At the PBEsol on HSE06 bands + spin-orbit coupling level, tetragonal ScBaLiSb2 in I-4m2, no. 119 shows an electron mobility (directional average, 300 K) of 115.8 cm²/Vs, a basal-plane component of the electron mobility tensor at 300 K of 89.60 cm²/Vs, a μ_n (∥ c, T = 300 K) of 168.3 cm²/Vs, an orientation-averaged mobility of holes at 300 K of 69.51 cm²/Vs, a hole mobility within the (001) plane at 300 K of 53.66 cm²/Vs and a μ_h along c at 300 K of 101.2 cm²/Vs.

At the PBEsol on HSE06 bands + spin-orbit coupling level, MgTe in Fm-3m shows an electron mobility (directional average, 300 K) of 209.9 cm²/Vs, an average electron mobility in the strained plane at 300 K of 209.9 cm²/Vs, an electron drift mobility at 300 K, perpendicular to the strain plane of 209.9 cm²/Vs, an orientation-averaged mobility of holes at 300 K of 34.08 cm²/Vs, an in-plane averaged hole mobility μ_h (strained plane, T = 300 K) of 34.08 cm²/Vs and a mobility of holes along the normal to the strained plane at T = 300 K of 34.08 cm²/Vs.

According to PBEsol on HSE06 bands + spin-orbit coupling, Al3PAs2 in I-4m2 (-2% biaxial strain in the (001) plane) has an electron mobility (directional average, 300 K) of 585.5 cm²/Vs, an average electron mobility in the strained plane at 300 K of 517.2 cm²/Vs, an electron drift mobility at 300 K, perpendicular to the strain plane of 722.0 cm²/Vs, an orientation-averaged mobility of holes at 300 K of 319.9 cm²/Vs, an in-plane averaged hole mobility μ_h (strained plane, T = 300 K) of 358.9 cm²/Vs and a mobility of holes along the normal to the strained plane at T = 300 K of 242.1 cm²/Vs.

At the PBEsol on HSE06 bands + spin-orbit coupling level, monoclinic ordered Ga0.5Al0.5BN2 in Pm, no. 6 shows an electron mobility (directional average, 300 K) of 52.28 cm²/Vs and an orientation-averaged mobility of holes at 300 K of 105.6 cm²/Vs.

At the PBEsol on HSE06 bands + spin-orbit coupling level, trigonal In2ScN3 in P3m1, no. 156 ((0001)-plane biaxial strain: +1%) shows an electron mobility (directional average, 300 K) of 1301 cm²/Vs, an average electron mobility in the strained plane at 300 K of 1458 cm²/Vs, an electron drift mobility at 300 K, perpendicular to the strain plane of 987.2 cm²/Vs, an orientation-averaged mobility of holes at 300 K of 34.25 cm²/Vs, an in-plane averaged hole mobility μ_h (strained plane, T = 300 K) of 49.51 cm²/Vs and a mobility of holes along the normal to the strained plane at T = 300 K of 3.748 cm²/Vs.

According to PBEsol on HSE06 bands + spin-orbit coupling, BeS in P-3m1 (remark: doubtful) has an electron mobility (directional average, 300 K) of 111.8 cm²/Vs, a basal-plane component of the electron mobility tensor at 300 K of 158.9 cm²/Vs and a μ_n (∥ c, T = 300 K) of 17.58 cm²/Vs.

At the PBEsol on HSE06 bands + spin-orbit coupling level, rhombohedral AlTe in R-3m, no. 166 ((0001)-plane biaxial strain: -1.5%) shows an electron mobility (directional average, 300 K) of 109.9 cm²/Vs, an average electron mobility in the strained plane at 300 K of 81.69 cm²/Vs, an electron drift mobility at 300 K, perpendicular to the strain plane of 166.2 cm²/Vs, an orientation-averaged mobility of holes at 300 K of 178.5 cm²/Vs, an in-plane averaged hole mobility μ_h (strained plane, T = 300 K) of 74.62 cm²/Vs and a mobility of holes along the normal to the strained plane at T = 300 K of 386.2 cm²/Vs.

According to PBEsol on HSE06 bands + spin-orbit coupling, LiSrAs in P-6m2 has an electron mobility (directional average, 300 K) of 27.02 cm²/Vs, a basal-plane component of the electron mobility tensor at 300 K of 24.61 cm²/Vs, a μ_n (∥ c, T = 300 K) of 31.83 cm²/Vs, an orientation-averaged mobility of holes at 300 K of 44.80 cm²/Vs, a hole mobility within the (001) plane at 300 K of 57.32 cm²/Vs and a μ_h along c at 300 K of 19.75 cm²/Vs.

Experimentally, unstrained ZnO (wurtzite, P63mc) has an electron mobility of 200 cm²/(V s) (bulk). According to PBEsol on HSE06 bands + spin-orbit coupling, wurtzite ZnO in P63mc (+0.8% biaxial strain in the (11-20) plane) has an electron mobility (directional average, 300 K) of 362.1 cm²/Vs, an average electron mobility in the strained plane at 300 K of 356.0 cm²/Vs and an electron drift mobility at 300 K, perpendicular to the strain plane of 374.5 cm²/Vs.

When ZrS2 (C6 (CdI2 type), P-3m1) is measured, the electron mobility is 4.3 cm²/(V s) (single crystal, 1.1e+18 carriers per cm³, in the basal plane, 298 K, Hall mobility, n-type). At the PBEsol on HSE06 bands + spin-orbit coupling level, rhombohedral ZrS2 in R-3m, no. 166 (pressure: 1 GPa) shows an electron mobility (directional average, 300 K) of 64.58 cm²/Vs, a basal-plane component of the electron mobility tensor at 300 K of 72.46 cm²/Vs, a μ_n (∥ c, T = 300 K) of 48.81 cm²/Vs, an orientation-averaged mobility of holes at 300 K of 28.29 cm²/Vs, a hole mobility within the (001) plane at 300 K of 12.58 cm²/Vs and a μ_h along c at 300 K of 59.70 cm²/Vs.

According to PBEsol on HSE06 bands + spin-orbit coupling, trigonal AlSiP in P3m1, no. 156 (ε_[0001] = -4.5%, uniaxial) has an electron mobility (directional average, 300 K) of 456.8 cm²/Vs, an electron mobility along the stress direction at 300 K of 231.3 cm²/Vs, an average electron mobility perpendicular to the stress at 300 K of 569.5 cm²/Vs and a longitudinal hole mobility μ_h (along the stress, T = 300 K) of 1210 cm²/Vs.

According to PBEsol on HSE06 bands + spin-orbit coupling, rhombohedral RhRbO2 in R-3m, no. 166 has an electron mobility (directional average, 300 K) of 14.78 cm²/Vs, a basal-plane component of the electron mobility tensor at 300 K of 17.04 cm²/Vs and a μ_n (∥ c, T = 300 K) of 10.26 cm²/Vs.

According to PBEsol on HSE06 bands + spin-orbit coupling, tetragonal Al2GaP2Sb in I-4m2, no. 119 (pressure: 1 GPa) has an electron mobility (directional average, 300 K) of 398.1 cm²/Vs, a basal-plane component of the electron mobility tensor at 300 K of 542.1 cm²/Vs, a μ_n (∥ c, T = 300 K) of 110.0 cm²/Vs, an orientation-averaged mobility of holes at 300 K of 627.8 cm²/Vs, a hole mobility within the (001) plane at 300 K of 762.8 cm²/Vs and a μ_h along c at 300 K of 357.9 cm²/Vs.

Experimentally, ZnGeP2 (I-42d) has a hole mobility of 20 cm²/(V s) (1e+11 carriers per cm³, 298 K). According to PBEsol on HSE06 bands + spin-orbit coupling, chalcopyrite-type ZnGeP2 ((001)-plane biaxial strain: +2.4%) has an electron mobility (directional average, 300 K) of 304.8 cm²/Vs, an average electron mobility in the strained plane at 300 K of 423.8 cm²/Vs, an electron drift mobility at 300 K, perpendicular to the strain plane of 66.80 cm²/Vs, an orientation-averaged mobility of holes at 300 K of 1011 cm²/Vs, an in-plane averaged hole mobility μ_h (strained plane, T = 300 K) of 762.9 cm²/Vs and a mobility of holes along the normal to the strained plane at T = 300 K of 1506 cm²/Vs.

At the PBEsol on HSE06 bands + spin-orbit coupling level, rhombohedral ordered Sc0.5Ga0.5N in R-3m, no. 166 (pressure: 7.5 GPa) (remark: doubtful) shows an electron mobility (directional average, 300 K) of 306.0 cm²/Vs, a basal-plane component of the electron mobility tensor at 300 K of 299.4 cm²/Vs, a μ_n (∥ c, T = 300 K) of 319.1 cm²/Vs, an orientation-averaged mobility of holes at 300 K of 124.7 cm²/Vs, a hole mobility within the (001) plane at 300 K of 53.97 cm²/Vs and a μ_h along c at 300 K of 266.1 cm²/Vs.

According to PBEsol on HSE06 bands + spin-orbit coupling, trigonal InAl2P3 in P3m1, no. 156 has an electron mobility (directional average, 300 K) of 325.7 cm²/Vs, a basal-plane component of the electron mobility tensor at 300 K of 335.1 cm²/Vs, a μ_n (∥ c, T = 300 K) of 306.9 cm²/Vs, an orientation-averaged mobility of holes at 300 K of 109.2 cm²/Vs, a hole mobility within the (001) plane at 300 K of 154.0 cm²/Vs and a μ_h along c at 300 K of 19.72 cm²/Vs.